DFT results

At the r2SCAN level, an O atom (of a hydroxyl; neighbours Zn at 2.08 Å (which has 4 O), In at 2.15 Å (6 O), In at 2.32 Å (6 O); H at 0.999 Å; 1.0 Å from the defect) at interstitial H (charge +1; as a hydroxyl; nearest metals In at 2.5 Å, Zn at 2.5 Å, Zn at 2.8 Å, In at 2.9 Å and In at 3.0 Å) in amorphous phase of In-Ga-Zn-O with 3:2:1 cation stoichiometry (remark: not checked against measurements; a learned potential made the glass; without the cell's charged background, about 0.2 eV higher per unit of positive charge; with the core hole its sign may differ) shows an initial-state chemical shift of the O 1s binding energy from its mean in the defect-free film of 0.83 eV and an initial-state contribution to the O 1s binding energy shift, referenced to the same atom with no defect present of 1.06 eV.
According to ωB97M-V//ωB97X-D3(BJ), the gas-phase protolysis Pt(CH3)(cod)I + HI → Pt(cod)I2 + CH4 (cod: 1,5-cyclooctadiene) (remark: this method missed its lab check on activation energies) has an activation enthalpy at 298 K relative to the separated reactants on the singlet surface of 59.1 kJ/mol.
At the LAK on r2SCAN geometries level, a Zn atom (bonded to 5 O at 2.00 to 2.24 Å) in amorphous InGaZnO4 (cooled at 3 K/ps) (defect-free, quenched sample 6) (remark: such values missed their lab check; a learned potential made the glass) shows a C_Q(⁶⁷Zn) of -11.7 MHz.
According to r2SCAN, an O atom (bonded to 1 In and 3 Zn; to 4 Zn without the defect; 2.71 Å from the defect) at an O vacancy holding one H (charge +1; as H on metal; the missing O was bonded to 1 Ga and 2 Zn; nearest metals Ga at 1.8 Å, Zn at 1.9 Å, Zn at 2.1 Å, Zn at 2.9 Å and Ga at 3.3 Å) in amorphous phase of In-Ga-Zn-O with 2:1:3 cation stoichiometry (remark: such values missed their lab check; a learned potential made the glass) has a ¹⁷O NMR quadrupolar coupling parameter C_Q of 1.37 MHz and an EFG asymmetry parameter η of 0.42.
At the HSE06 (relaxed in HSE06) + transition-state theory with r2SCAN prefactors level, V_O containing one H in amorphous Al_1Sn_2Zn_4O_x (site mean) (remark: a learned potential made the glass; not checked against measurements) shows an order of magnitude (log10) of the per-second rate of the lowest-barrier H hop among the metals at 100 °C, charge state +1 of -9.0, an order of magnitude (log10) of the per-second rate of the lowest-barrier H hop among the metals at 250 °C, charge state +1 of -2.7 and an order of magnitude (log10) of the per-second rate of the lowest-barrier H hop among the metals at 400 °C, charge state +1 of 0.8.
At the rev-vdW-DF2 level, an ordered monolayer of the silanetriol C10H7F17O3Si (O-H* + R-Si(OH)3 → O-Si(OH)2R* + H2O, R = 1H,1H,2H,2H-perfluorodecyl) on 4H-SiC(0001), with one OH on each top Si atom (3.49 molecules per nm², 2 per cell) (remark: this kind of calculation missed its lab check; on the hexagonally stacked one of this polytype's two terraces; such changes were mostly too negative; the silanes aren't cross-linked; the uncoated slab has two close forms, which differ in work function) shows a work function change upon coating (vacuum level shift, no band bending) of 0.90 eV.
At the HSE06 ΔSCF on r2SCAN+rVV10 geometries level, an N atom (in Cl3H5HfN3Ti; bonded to 2 H and Hf; donating an H bond to N) of the adsorbed product of the step Hf-N-H* + TiCl4 → Hf-N-TiCl3* + HCl (earlier: HfCl4 binds at N-H and loses Cl as HCl, then NH3 replaces the grafted group's Cl with NH2, releasing HCl (three times)) on (0001)-oriented β-Si3N4 with surface concentrations of 6.0 × 10¹⁴ NH2/cm² and 6.0 × 10¹⁴ NH/cm² (0.67 nm⁻² coverage) (remark: not checked against measurements; the product may have lower forms) shows a N 1s BE shift from N with 3 bonded H neighbors in NH3 vapor of -4.49 eV.
According to harmonic transition-state theory on optB88-vdW//rev-vdW-DF2, the surface reaction SiH4_ads → SiH3_ads + H_ads on Mo(110) with 2.7 × 10¹⁴ cm⁻² of preadsorbed N(CH3)2 (slab cell with a surface area of 1.12 nm²) (remark: the same calculation in rev-vdW-DF2 missed its lab check on clean surfaces' barriers; an adsorbed state may be short-lived; it may split as it lands) has a log10(kf/s⁻¹) at 200 °C of 12.8, a log10(kf/s⁻¹) at 300 °C of 12.8 and a log10(kf/s⁻¹) at 400 °C of 12.8.
At the DD-RSH-CAM level, Sr replacing Si (Sr_Si) in Si2ON2 [Cmc2_1, no. 36] (remark: the host's gap may be too wide) shows an acceptor level (-1/0) above Ev of 2.94 eV, an acceptor level (-1/0) below Ec of 5.19 eV, a double acceptor level (-2/-1) above Ev of 3.99 eV and a double acceptor level (-2/-1) below Ec of 4.13 eV.
At the RPBE on r2SCAN geometries level, K diffusion via vacancies in Ni2Al3 [P-3m1, no. 164] (on the Ni sublattice, in a pair with one Ni vacancy) (remark: the same calculation in r2SCAN missed its lab check; an upper bound) shows a diffusion activation energy at constant vacancy concentration of 0.36 eV.
According to RPBE//r2SCAN+rVV10, the etch step (*Ge)(*GeH)2Ge• + CCl4(g) → (*Ge)(*GeH)2GeCl + CCl3(g) (the dangling bond taking Cl from CCl4) on Ge(110):H (1 H per top Ge) (A_cell = 1.36 nm²) (remark: not checked against measurements) has an adsorption energy ΔE_ads of the unreacted species (more negative = more strongly bound) of 0.18 eV, a ΣE(isolated products) − ΣE(isolated reactants) of -0.70 eV, an energy of the adsorbed products relative to the separated reactants of -0.55 eV and an energy required to desorb the volatile reaction product of -0.14 eV.
According to ωB97X-D3(BJ), gaseous Ti(SiF2CH3)(CH3)Cp2 has a dipole moment of 4.56 D.
At the r2SCAN+rVV10 level, a neutral Ga atom on Al's site in clean AlSb (110) (in-plane supercell area 1.61 nm²) shows an average gallium–host bond length in the first atomic layer of the surface of 2.63 Å, an average gallium–host bond length (gallium in the second atomic layer) of 2.67 Å, an average Ga–host bond length for Ga in the third atomic layer of 2.66 Å, a mean host–Ga bond length, layer 4 of 2.66 Å and an average Ga–host bond length for Ga in the sixth atomic layer of 2.66 Å.
At the optB86b-vdW level, a 5-layer stack of H-MoTe2 in AbA BcB AbA BcB CaC stacking (site letters run upward through the stack, cations lowercase and anions uppercase) (remark: not checked against measurements; sensitive to the choice of valence shells) shows an interlayer binding energy per unit area per interface of 24.93 meV/Å^2.
At the HSE06 level, Mo replacing Ti (Mo_Ti) in anatase (TiO2) shows a FWHM at room temperature of the luminescence from hole capture by a centre of charge +1 of 0.70 eV.
At the BEEF-vdW on rev-vdW-DF2 geometries level, an ordered monolayer of the thiol C8H18S (R-SH → RS* + ½ H2, R = octyl) on bare Ru(10-10) surface (4.36 molecules/nm², 1 per cell) (remark: not checked against measurements) shows a monolayer formation energy per molecule from the uncoated substrate and the vapor (negative values favorable) of -2.47 eV and a bare-substrate work function of 4.96 eV.
According to rev-vdW-DF2, the reaction cyclo[CH2CH2CHCHCH2CHCHCH]* → cyclo[CCHCH2CH2CHCHCH2CH]* + H* on Pt(111) has a transition-state C–H bond length for the bond being broken of 1.58 Å, a TS imaginary mode frequency with a frozen slab (absolute value) of 809 1/cm, a Q_ads^TS (Bader, net) of 0.20 e and a zero-point vibrational energy correction to the forward reaction barrier of -0.15 eV.
According to ωB97M-V/C-PCM//B3LYP-D4, water attack on the Ge-H bond of the GeH2(GeH3)-H cluster (model for Ge), aided by H3PO4, in aqueous solution (direct mechanism with no adduct intermediate, 3 additional explicit waters, etchant concentration 1 mol/L) (remark: this method missed its lab check; ωB97M-V's barriers for Ge and SiGe are far above those from measured etch rates) has a free energy of activation ΔG_act (25 °C, max. rise from reactants or any prior minimum) of 170.5 kJ/mol and a log10(k_Eyring/s⁻¹) per bond at 25 °C with 1 mol/L etchant of -17.1.
At the PBEsol ΔSCF on r2SCAN+rVV10 geometries level, a C atom (bonded to 3 H and N; C-N 1.46 Å; one of 3 alike) of intact adsorbed Al(NMe2)3 on Ir(111)-(2×2) with 0.25 ML of O in fcc sites (0.98 nm⁻² coverage) (remark: its lab check passed, but had no case like this) shows a C 1s binding energy (referenced to the Fermi level, calibrated to one measured line) of 285.36 eV.
According to HSE06, Nb replacing Ge (Nb_Ge) in rutile GeO2 [P4_2/mnm, no. 136] (most stable geometry for each charge state) (remark: not checked against measurements) has an E_f(strained) − E_f(unstrained) for q = +1 at EF = E_VBM, hydrostatic ΔV/V0 = -1.5% of 169 meV, an E_f(strained) − E_f(unstrained) for q = +1 at EF = E_VBM, hydrostatic ΔV/V0 = +1.5% of -160 meV, an E_form(ε_biax = -2%) − E_form(ε_biax = 0), (001) plane, q = +1, EF = EV of 249 meV, an E_form(ε_biax = +2%) − E_form(ε_biax = 0), (001) plane, q = +1, EF = EV of -219 meV, a ΔEf (q = +1, EF = E_VBM) at -1% strain under uniaxial stress along [100] of 25 meV and a ΔEf (q = +1, EF = E_VBM) at +1% strain under uniaxial stress along [100] of -39 meV.
At the r2SCAN+rVV10//rev-vdW-DF2 level, the reaction SiH2I2* → SiH2I* + I* on Si-terminated CoSi2(111) precovered with 2.7 Me-amd per nm² (1.49 nm² cell, Me-amd: N,N'-dimethylacetamidinate) (remark: the same calculation in rev-vdW-DF2 missed its lab check on clean surfaces' barriers; the layer rearranges into a lower form than its reference; an adsorbed state may be short-lived; the layer has a lower arrangement that the search missed; the barrier may be too low, as DFT didn't follow the whole path) shows an Ea,rev (from separately adsorbed products) of 1.84 eV.
At the r2SCAN+rVV10 level, a shorted capacitor of monoclinic (P21/c) Hf0.5Zr0.5O2 (001) between Ta-ended TaN(111) electrodes (8 cation planes thick, ordered alloy, clamped to the polar phase's lattice, twofold axis a along the polar phase's long axis, rock-salt TaN strained to fit the film, abrupt single-domain model) (remark: not checked against measurements) shows an OOP electric field magnitude in the film of 0.0 MV/cm.
According to HSE06, V_O with added F near the a-La2O3/a-SiO2 interface (1.8 Å from interface 1 on the amorphous La2O3 side) (remark: one site in one model; the defect moves or rebonds away from this site; a lower structure may be missing; includes a wider rearrangement of the stack; an unsure charge correction; not checked against measurements) has a binding energy of F relative to a free F atom (positive if bound), Fermi level at the VBM of amorphous La2O3 of 5.64 eV.
According to r2SCAN, antipolar Pbca-ZrO2 with 6.25% of the host cations replaced by potassium and 4.69% of the oxygen sites left vacant to compensate (unstressed, disorder represented by a single Zr30K2O61 quasirandom cell) (remark: not checked against measurements) has a calculated bandgap energy (counting any defect levels) of 4.1 eV.
According to rev-vdW-DF2, the sublimation 1/2 Cu2(C6H6F9O3P)4(O2CCF3)2(s) → CuC14F21H12O8P2(g) (C6H6F9O3P has SMILES FC(F)(F)COP(OCC(F)(F)F)OCC(F)(F)F) (disordered molecular crystal modeled as ordered, space group P21/c, 2 formula units in the primitive cell) (remark: this method missed its lab check on differences between like compounds) has a zero-point energy contribution to the sublimation enthalpy of -4.4 kJ/mol.
According to r2SCAN+rVV10, a shorted capacitor of wurtzite Al0.67Sc0.33N (0001) on Mo(110) and under Ti-ended TiN(111) (8 cation planes thick, ordered alloy with zigzag chains of the rarer cation, bcc Mo and rock-salt TiN strained to fit the film, abrupt single-domain model, polarized toward the top interface, at the interface that the polarization points away from) (remark: not checked against measurements; the top electrode is strained by up to 5.6%) has a 2D density of Sc(film)···Mo(electrode) close contacts of 15.7 per nm², a shortest contact distance between film Sc and electrode Mo atoms of 2.75 Å and a ⟨d⟩ of Sc(film)–Mo(electrode) contacts of 3.28 Å.
At the r2SCAN+rVV10 level, an As dangling bond (backed by three Ga) near the interface of HfO2 on GaAs(110) (1.2 Å into the GaAs from interface 2, the lower (110) face of GaAs against HfO2, total charge 0, reaction: As• + NH3 → As-NH2 + H) (remark: one path at one site in one model; the released atom ends up bonded, not free; not checked against measurements) shows a formation energy of the initial state from the neutral dangling bond and gas-phase NH3 of -0.73 eV and an energy of the final state with respect to the neutral dangling bond plus free NH3 of 1.18 eV.
According to PBEsol on rescaled r2SCAN geometries, a freestanding 0.65-nm-thick (0001)-oriented thin film of Os [P6_3/mmc, no. 194] (3-atomic-layer slab, ordered N adsorption on the top side at a coverage of 7.7 × 10¹⁴ atoms/cm², conduction along [11-20] at 300 K) (remark: not checked against measurements) has a ballistic conductance per unit width at E − EF = -0.2 eV of 8.67 G₀/nm, a ballistic conductance per unit width at E − EF = -0.1 eV of 9.53 G₀/nm, a ballistic conductance per unit width at E − EF = +0.1 eV of 9.52 G₀/nm and a ballistic conductance per unit width at E − EF = +0.2 eV of 9.11 G₀/nm.
At the r2SCAN ΔSCF on r2SCAN+rVV10 geometries level, a C atom (bonded to 3 H and Ga, and to W of the surface; one of 2 alike) of intact adsorbed GaMe3 on clean W(110) surface (0.88 nm⁻² coverage) (remark: its lab check passed, but had no case like this; at best metastable, as a reacted form is lower) shows a C 1s binding energy (referenced to the Fermi level, calibrated to one measured line) of 283.35 eV.
At the PBEsol on HSE06 geometries level, Mg replacing Zr adjacent to N replacing O (Mg_Zr–N_O) in monoclinic ZrO2 (charge 0, spin 1/2, on the O site with 3 Zr at a mean 2.09 Å, about C1 symmetry, nucleus: Zr with 7 O at 2.06 to 2.28 Å, 3.02 Å from the atom with the most spin) (remark: the isotropic part lacks core polarization) shows a ⁹¹Zr dipolar hyperfine term T (A∥ = a_iso + 2T) of -3.13 MHz.
According to LAK on r2SCAN geometries, an In atom (bonded to 5 O at 2.09 to 2.19 Å) in amorphous phase of In-Ga-Zn-O with 1:2:1 cation stoichiometry (quenched structure 8, no defects) (remark: such values missed their lab check, which had only other elements; a learned potential made the glass) has a C_Q (e²qQ/h) of ¹¹⁵In of 248 MHz.
According to RPBE//r2SCAN+rVV10, the reaction O-H* + AlEt3 → O-AlEt2* + C2H6 (first ligand exchange) on hydroxylated monoclinic HfO2(001), with 7.6 bridging OH per nm² (A_cell = 1.06 nm²) (remark: r2SCAN+rVV10 missed its lab check on barriers) has an intrinsic activation energy (adsorbed state to transition state) of 0.11 eV, a TS energy relative to isolated reactants of 0.30 eV, a ΔE‡_rev (adsorbed products → TS) of 1.37 eV and an overall energy barrier including desorption (largest rise from any state to a subsequent one) of 0.30 eV.